DFT results

| crystal | symmetry | case | theory | remark | result |
|---|---|---|---|---|---|
| PtCr2O8 | C2/m | scheme: MBD-FI, parts: layers | HSE06+TS (on r2SCAN+rVV10's structures) | - | interlayer binding energy at the HSE06+TS level 20.2 meV Å⁻² |
| LiBiSiO4 | Pna21 | - | DD-r2SCANH with spin-orbit coupling | - | difference between the lowest direct and fundamental band gaps (E_dir − E_g) in DD-r2SCANH 0.20 eV |
| La7Cu16FeO32 (lanthanum copper iron oxide) | No. 5 | - | r2SCANh | - | cell volume per atom 12 A^3/atom |
| CdZn4S5 | Cmc21 | (110) surface | DFT-r2SCAN | - | E_surf 0.5 J m-2 |
| Ti-Pt compound Ti2Pt3 | No. 63 | (001) facet | DFT-r2SCAN | - | E_vac − E_F 4.5 eV |
| AgBi4Cu3W8O32 | No. 2 | (100) facet | DFT-r2SCAN | - | E_surf 0.4 J m-2 |
| Lu2MoO6 (lutetium molybdenum oxide) | No. 15 | - | DFT-r2SCAN | - | cell volume per atom 12 A^3/atom |
| AgZn3InS5 (silver zinc indium sulfide) | No. 1 | - | DD-RSH-CAM with spin-orbit coupling | - | computed electronic band gap 3.0 eV |
| Na4BaBi2 | R-3m | - | r2SCAN+rVV10 | - | equilibrium crystal shape (ECS) elongation 1; Wulff shape flatness 1.16; proportion of the equilibrium particle surface occupied by the dominant facet type 43 %; weighted surface energy of the Wulff shape 0.422 J m-2; nanoparticle formation energy (size 5 nm) -0.572 eV atom⁻¹; equilibrium crystal shape (ECS) sphericity Ψ 0.90 |
| Lu2PdO4 (lutetium palladium oxide) | No. 64 | (311) facet | DFT-r2SCAN | - | E_vac − E_VBM 5.4 eV |
| ZnGaSnSb3 (zinc gallium tin antimonide) | No. 8 | - | r2SCAN+rVV10 | - | equilibrium crystal shape (ECS) elongation 1.06 |
| Rb2CrF8 (rubidium chromium fluoride) | No. 62 | (112) facet | HSE06, as a correction to r2SCAN+rVV10 | a learned potential puts a cut that couldn't be used 0.05 J/m² lower | E_vac − E_VBM (HSE06) 9.40 eV; E_vac − E_CBM (HSE06, most stable face) 7.23 eV |